First-principles data

hexagonal Cs4RbKBi2 [P-6, #174] / PBEsol / electronic density of states near the Fermi level (within about 0.4 eV) 0.739 states/eV per atom / energy relative to the P-6m2 ordering -0.945 meV/atom
orthorhombic CS2 [Cmce, #64], -2.4% biaxial strain in the (001) plane / r2SCAN+rVV10 / onset energy of strong light absorption (abs. coeff. 10/μm) 3.349 eV / reflectance at 589 nm 17.71 % / real refractive index (589 nm) 2.453 / imaginary refractive index (589 nm) 0.000 / real refractive index (193 nm) 1.248 / imaginary refractive index (193 nm) 0.066